Computed values

w-AlN, Y-vacancy pair (Y_Al–V_N), charge 0, spin 1/2, about Cs symmetry, nucleus: Al with 3 N at 1.87 to 1.92 Å, 2.93 Å from the atom with the most spin / HSE06 (remark: the isotropic part lacks core polarization) / ²⁷Al isotropic hyperfine coupling constant 272 MHz / ²⁷Al anisotropic hyperfine constant b (A∥ = a + 2b) 24.3 MHz
amorphous 4:1:1 indium-gallium-zinc oxide, O atom (bonded to 2 In and 1 Ga at 1.84 to 2.06 Å), pristine, quenched model 6 / HSE06 on r2SCAN geometries (remark: such values missed their lab check; a learned potential made the glass) / ¹⁷O C_Q 5.51 MHz
thermal ALD of NiAl on Al/Ni-terminated NiAl(110) from Ni(iPr-amd)2, then Al(C2H5)3, doses: 10 Pa for 2 s then 100 Pa for 10 s, with 5 s purges, iPr-amd: N,N'-diisopropylacetamidinate / a mean-field microkinetic model on RPBE//rev-vdW-DF2 (worse than guessing on published processes) (remark: this model missed its lab check; the precursor already loosens a ligand as it lands; the model has no sink for the precursor's carbon, so any that stays limits growth; no growth of NiAl, with solid C favoured; that may be false, as this functional puts deposition too far uphill) / net Al deposition per ALD cycle at 300 °C 0.00 atoms/nm² / net Ni deposition per ALD cycle at 300 °C 0.00 atoms/nm² / net Al deposition per ALD cycle at 400 °C 0.0091 atoms/nm² / net Ni deposition per ALD cycle at 400 °C 0.00 atoms/nm²
free-standing monolayer 1H-MoS2 with a 21.8°, Mo-Mo-bonded 5-7 tilt boundary and one adsorbed Pb atom / HSE06+rVV10 on r2SCAN+rVV10 geometries (remark: not checked against measurements) / out-of-plane migration barrier through the layer from the landing site 4.13 eV
amorphous 1:4:1 indium-gallium-zinc oxide, In atom (bonded to 6 O; 3.61 Å from the defect) at interstitial H (charge -1; as H on metal; nearest metals Ga at 1.7 Å, Zn at 1.9 Å, Zn at 2.6 Å, Ga at 3.1 Å and Ga at 3.3 Å) / r2SCAN (remark: not checked against measurements; a learned potential made the glass; usually not the lowest form at this charge; without the cell's charged background, about 0.2 eV higher per unit of positive charge; with the core hole its sign may differ) / initial-state chemical shift of the In 1s binding energy from its mean in the defect-free film 0.45 eV / defect-induced initial-state shift in the In 1s binding energy of the same atom 0.02 eV
normal spinel MgAl2O4, vanadium atom occupying a Mg lattice site / DD-RSH-CAM (remark: less sure for a partly filled d or f shell; the host's gap may be too wide; this method missed its lab check) / E(-/0) - E_VBM 8.99 eV / E_CBM - E(-/0) 0.24 eV
monoclinic HfO2 (P21/c), Mg on Hf's site next to Y on Hf's site, charge 0, spin 1/2, about C1 symmetry, nucleus: Hf with 7 O at 2.09 to 2.26 Å, 3.1 Å from the atom with the most spin / HSE06 (remark: the isotropic part lacks core polarization) / isotropic hyperfine coupling constant of ¹⁷⁷Hf -6.99 MHz / axial part (A∥ − A_iso)/2 of the ¹⁷⁷Hf hyperfine tensor 0.32 MHz
bare Mo(110), N atom (in C8H20N2Si; bonded to 2 C and Si, and to Mo of the surface) of reacted SiH2(NEt2)2 (split into C8H21N2Si (on Mo) and H (on Mo)), coverage 0.65 per nm² / PBEsol ΔSCF on r2SCAN+rVV10 geometries (remark: not checked against measurements; other products may be lower) / core-level N 1s binding-energy shift (relative to N bonded to 2 C and Si in gaseous SiH2(NEt2)2, after adding the adsorbate-free surface's work function) -0.03 eV
IrSi (Pnma), vacancy-mediated W diffusion, Ir sublattice, paired with V_Ir, lattice parameters b < a < c, rich limits at the elemental references or the onset of spontaneous vacancy formation, other compounds not considered / RPBE on r2SCAN geometries (remark: the same calculation in r2SCAN missed its lab check; a lower path may be missing; diffusion in real samples may be far faster) / activation energy of diffusion with equilibrium vacancies, Ir-rich 4.54 eV / activation energy of diffusion with equilibrium vacancies, Si-rich 3.22 eV
α-cristobalite SiO2(101) at a hydroxyl coverage of 4.9 nm⁻² (one OH per silanol Si), reaction Ge-O-H* + SiH3(NiPr2) → Ge-O-SiH3* + HNiPr2 (next cycle's ligand exchange; following O-H* + GeCl4 → O-GeCl3* + HCl and then O-GeCl3* + H2O → O-GeCl2(OH)* + HCl and then O-GeCl2(OH)* + H2O → O-GeCl(OH)2* + HCl and then O-GeCl(OH)2* + H2O → O-Ge(OH)3* + HCl; the grafted Ge is bonded to one O of the surface), calculated in a cell of 1.63 square nanometers / r2SCAN+rVV10 (remark: the saddle covers only a later part of the step) / zero-point correction to the activation barrier (from the start of the path) 0.07 eV / zero-point energy correction to the transition-state energy relative to the separated reactants 0.07 eV
ZrSiO4 (I41/amd), La on Zr's site next to La on Zr's site, charge +2, spin 2, about C2 symmetry, nucleus: La with 8 O at 2.30 to 2.73 Å, part of the defect, 4.85 Å from the atom with the most spin, mean of 2 alike / PBEsol on HSE06 geometries (remark: the defect's images may have set the spin's place) / N↑ − N↓ in the atom's Voronoi cell 0.016 electrons
c-BP, Pb atom occupying a B lattice site (Pb_B) / r2SCAN with HSE06 band edges (remark: not converged with the cell's size; spin-orbit coupling matters here, and is left out; may be too deep; only probably shallow; this method missed its lab check) / E(0/+) - E_VBM 1.84 eV / E_CBM - E(0/+) 0.12 eV